Calculated properties

- ZnO (I4cm): HSE06 hybrid DFT calculated minimum direct band gap 2.635 eV [measured: ZnO (wurtzite, P63mc): band gap = 3.37 eV]
- RbYIn2F6 (R3), at 3 gigapascals: GGA-PBEsol calculated minimum direct band gap 3.101 eV